rev-vdW-DF2 run on CO(ads) on Cl-precovered Mo(110) with an Cl areal density of 8.9 × 10^14 cm⁻², periodic surface cell of 1.12 square nanometres finished: shortest bond from adsorbate C to surface Mo = 2.17 Å, C-O bond length within the adsorbate = 1.21 Å